DFT results

ferroelectric Pca2_1 Hf$_{0.5}$Zr$_{0.5}$O$_{2}$(001) film sandwiched between Mo(110) electrodes under short-circuit conditions, 8 cation planes thick, ordered alloy, bcc Mo strained to fit the film, abrupt single-domain model, polarization counted from cubic fluorite, polarized from bottom to top, with one added O atom in the top electrode, one per 79 Å², neutral cell; PBEsol on r2SCAN+rVV10 geometries (remark: not checked against measurements); formation energy of the added O (relative to O2 at 0 K, uncorrected): -2.02 eV